Computed values

Compound & Space group & Functional & Volume per atom [Å³ per atom] \\
\hline
GeTaS$_4$ & P2$_1$/m, No. 11 & r²SCAN+rVV10 & 22 \\
KNaBa2S3 & R3m & r²SCAN+rVV10 & 31 \\